compound, space group, case, method, theoretical Eg [eV], measured
W, -, "(110) film, about 9 Å thick, with Mo for the outermost W", LDA+SOC, 0.00, -
ordered GaTe₀.₁₂₅Se₀.₃₇₅S₀.₅, -, 2D form, WC, 2.11, -
zinc-blende GaN, F-43m, -, HSE06@PBE, 3.03, "band gap = 3.23 eV (cubic, 300 K)"
Fe₂Co₃Al, P4/mmm, -, DFT (LDA), 0.00, -